{"formula": "Sr4Bi2O", "sg": "I4mm", "case": "(100) surface, 7.5 Å film", "xc": "DFT (LDA)", "WF [eV]": 2.54}
{"formula": "orthorhombic Sc4CP2(010)", "sg": "Pbam", "case": "thickness t = 15.5 Å", "xc": "hybrid DFT (HSE06)", "WF [eV]": 2.70}
{"formula": "tetragonal RhRuTaGe(100)", "sg": "I-4m2", "case": "thickness t = 6.0 Å", "xc": "hybrid DFT (HSE06)", "WF [eV]": 4.54}
{"formula": "tetragonal Rh4MoZr5(110)", "sg": "P4/mmm", "case": "thickness t = 9.3 Å", "xc": "r2SCAN+SOC", "WF [eV]": 3.94}
{"formula": "monoclinic Y6P5As(010)", "sg": "C2/m", "case": "thickness t = 17.9 Å", "xc": "GAM", "WF [eV]": 3.77}
{"formula": "AgInTiS3", "case": "(010) film, about 8 Å thick (on the ordered crystal's own axes), with Hg for the outermost In", "xc": "vdW-DF3-opt1", "WF [eV]": 5.17}
{"formula": "Fe2Pd6Ag", "sg": "C2/m", "case": "(001) surface, 7.6 Å film", "xc": "hybrid DFT (HSE06)", "WF [eV]": 4.22}
{"formula": "monoclinic Ag2PtBa4(110)", "sg": "C2/m", "case": "thickness t = 13.5 Å", "xc": "DFT (r2SCAN)", "WF [eV]": 2.37}
{"formula": "orthorhombic strontium arsenide (Sr3As2)", "sg": "Immm", "case": "(100) facet, thickness t = 11.4 Å", "xc": "DFT (r2SCAN)", "WF [eV]": 3.10}
{"formula": "LaAuIn", "case": "(001) film, about 12 Å thick (on the ordered crystal's own axes), with Ca for the outermost La", "xc": "DFT-PBEsol", "WF [eV]": 3.07}
{"formula": "hexagonal AlInSc(11-20)", "sg": "P-6m2", "case": "thickness t = 9.3 Å", "xc": "DFT (LDA)", "WF [eV]": 4.29}
{"formula": "tetragonal Cu2BaSb2(100)", "sg": "P4/nmm", "case": "thickness t = 9.3 Å", "xc": "DFT (r2SCAN)", "WF [eV]": 3.86}
{"formula": "tetragonal AuRh2Hf2(101)", "sg": "P4/mbm", "case": "thickness t = 10.3 Å", "xc": "HSE12", "WF [eV]": 3.63}
{"formula": "RhCo4Ga5", "sg": "P4/mmm", "case": "(110) surface, 4.1 Å film", "xc": "HISS", "remark": "doubtful", "WF [eV]": 4.60}
{"formula": "tetragonal Cu2AgMg(100)", "sg": "I4/mmm", "case": "thickness t = 3.8 Å", "xc": "DFT (LDA)", "WF [eV]": 4.00}
{"formula": "tetragonal Zn2Fe(001)", "sg": "I41/amd", "case": "thickness t = 21.8 Å", "xc": "BEEF-vdW", "WF [eV]": 4.62}